compound	space group	functional	remark	lowest plasmon energy for the electric field along the most conductive direction or averaged over directions [eV]
ZrVP	Pnma	r2SCAN, for the best-conducting or the mean polarisation	above a zero of ε1 at 0.87 eV that is too damped to count	20.14